DFT results

formula  space group  experimental value  theory  result
Fe4Co3Ga  No. 229  -  DFT (r2SCAN)  energy of formation -0.12 eV/atom
ZnCo2MnO4  No. 6  -  LDA+U  twist of the spin spiral, by the generalised Bloch theorem 249 ° per nm
LiAuF4  No. 124  -  DD-r2SCANH with spin-orbit coupling  excess of the least direct gap over the band gap by DD-r2SCANH 0.00 eV
TaNiB  No. 62  -  DFT (r2SCAN)  net moment 0.00 μB/atom
MgH2  Pnma  MgH2 (rutile, P42/mnm): formation enthalpy = -75.3 kJ/mol, or -0.26 eV/atom  DFT (r2SCAN)  energy of formation -0.17 eV/atom
BaW3N6  No. 193  -  DFT (r2SCAN)  net moment 0.14 μB/atom
KNa2BiCl6  R3  -  HSEsol  calculated band gap 5.09 eV
Ca3Al6(BO3)8  No. 146  -  DFT (r2SCAN)  energy of formation -2.93 eV/atom
KTl5S3  No. 8  -  DFT (r2SCAN)  density 6.87 g/cm³; energy above competing phases 2 meV/atom; cohesive energy 2.82 eV/atom
K4Hg2I3Br5  No. 1  -  r2SCAN+rVV10  density 4.31 g/cm³; energy above competing phases 31 meV/atom; cohesive energy 2.48 eV/atom
Ca5Mg4In  P4/mmm  -  DFT (r2SCAN)  energy of formation -0.19 eV/atom
MnMoO4  No. 88  -  DFT (r2SCAN)  net moment 0.00 μB/atom